Calculated properties

We ran DD-PBE0 on HSE06 geometries on lithium on the gallium site next to hydrogen at an interstitial site (Li<sub>Ga</sub>–H<sub>i</sub>) in wurtzite GaN (P6<sub>3</sub>mc) (charge 0, spin 1/2, about Cs symmetry, nucleus: Ga with 4 N at 1.94 to 1.95 Å, 3.53 Å from the atom with the most spin) and found that its ⁶⁹Ga quadrupole coupling constant is -1.74 MHz and its N↑ − N↓ in the atom's Voronoi cell is -0.002 electrons.

We ran DD-PBE0 on HSE06 geometries on palladium on the silicon site (Pd<sub>Si</sub>) in β-Si<sub>3</sub>N<sub>4</sub> (P6<sub>3</sub>/m) (charge -3, spin 1/2, about C1 symmetry) and found that its N↑ − N↓ summed over all N atoms is 0.28 electrons, its N↑ − N↓ summed over all Pd atoms is 0.66 electrons and its N↑ − N↓ summed over all Si atoms is 0.05 electrons.

We ran r2SCAN+rVV10 on a freestanding ZrO<sub>2</sub> membrane with (001) faces and 6 cation layers, derived from the polar oIII polymorph (Pca2_1) (polar axis c, 1×2 cell, with 2 × (OH⁻ added on the positive face and H⁺ added on the negative face), doped with 1 Mg for Zr and 1 O vacancy per 53 Å² cell, dopants in the outermost cation layer at the polarization's negative face) (remark: not checked against measurements) and found that its mean effective co-ordination number of magnesium is 4.9, its mean distance from Mg to its bonded neighbours is 2.073 angstrom, its mean QTAIM charge of Mg is 1.70 e, its shortest Mg–V_O distance is 2.22 angstrom and its mean bond-vector change far from the dopant atoms is 0.01 angstrom.

When an O atom (bonded to 3 In and 1 Zn; 3.73 Å from the defect) at an O vacancy with one H 3.5 Å away (charge -1; as H on metal; the missing O was bonded to 3 In and 1 Zn; the metals nearest to the vacant site are In at 1.9 Å, In at 2.2 Å, In at 2.2 Å, In at 2.4 Å and Zn at 2.9 Å) in amorphous indium gallium zinc oxide with an atomic ratio of In:Ga:Zn = 4:2:3 is calculated with r²SCAN (remark: not checked against measurements; a learned potential made the glass; it may ionize in a larger cell; metals trap two of the electrons, and in HSE06 such forms are almost never as stable as charge +1; without the cell's charged background, about 0.2 eV higher per unit of positive charge; with the core hole its sign may differ), the O 1s binding energy shift in the initial-state approximation, relative to the O mean in the pristine film is -0.18 eV and the initial-state O 1s core-level binding energy shift relative to the same atom in the defect-free structure is -0.44 eV.

We ran r2SCAN+rVV10 on the band of the Si-O stretch of OH bonded to Si (the lower in wavenumber of 2 such; 10 modes per cell) at the reacting site before the step O-H* + HfCl4 → O-HfCl3* + HCl on 4H-SiC(0001) with 1 ML of OH atop the surface Si atoms (1.0 nm² cell) (remark: not checked against measurements; an idealized termination) and found that its I<sub>IR</sub> per cell (E ⊥ surface) is 0.7 km/mol.

We ran ωB97M-V/C-PCM//B3LYP-D4 on the aqueous-phase hydrolysis of the Ga-As linkage by water in the Ga(OH)<sub>2</sub>(H<sub>2</sub>O)-AsH<sub>2</sub> cluster representing GaAs (4 further explicit waters, in pure water, hydrolysis) (remark: this method missed its lab check; includes the metal's uptake of water; the metal may hold too few waters) and found that its ΔG of INT relative to isolated reactants at 25 °C (bond uncleaved, no new non-water ligand on the metal) is 16.9 kJ/mol.

We ran HSE06 ΔSCF on r2SCAN geometries on a metal with a share of the trapped electrons at an O vacancy (charge 0) in amorphous InZnO_x (In/Zn = 1/2) (remark: not checked against measurements; a learned potential made the glass; some sites may ionize in a larger cell; some sites aren't minima in HSE06; some sites include a lasting rearrangement of the glass) and found that its mean In 3d core-level binding-energy shift over the 5 sites bonded to 5 O (relative to the In mean in the defect-free film) is -0.49 eV, its Zn 2p ⟨ΔE<sub>b</sub>⟩ over 23 Zn sites (zero at the mean Zn binding energy of the film without defects) is 0.04 eV, its minimum Zn 2p core-level shift (CLS) across 23 Zn sites, referenced to the mean Zn binding energy in the defect-free film is -0.28 eV, its Zn 2p core-level binding energy shift relative to the Zn average in the defect-free film (maximum over 23 sites where the atom is Zn) is 0.62 eV, its dispersion (1 s.d.) of zinc 2p core-level shifts among the 23 such sites occupied by zinc is 0.24 eV and its mean Zn 2p core-level binding-energy shift over the 3 sites bonded to 2 O (relative to the Zn mean in the defect-free film) is 0.19 eV.

We ran r2SCAN ΔSCF on r2SCAN+rVV10 geometries on a Nb atom (bonded to 5 Cl, and to O of the surface) of intact adsorbed NbCl5 on silylated SiO<sub>2</sub> (α-cristobalite, (101) face) with 2.4 –OSi(CH₃)₃ and 2.4 residual OH per nm² (coverage 0.61 per nm²) (remark: not checked against measurements; one of several forms of this termination; less sure for a transition metal in a compound) and found that its initial-state contribution to the Nb 3d5/2 core-level shift relative to Nb bonded to 5 Cl in gas-phase NbCl<sub>5</sub> is -0.67 eV.